Calculated properties

[r2SCAN+rVV10] Mn2CsAsS [I4mm, #107]: volume = 24.8 Å³ per atom